IrSnSe4 (space group C2/m) / HSE06+D3(BJ) / calculated energy band gap 0.0 eV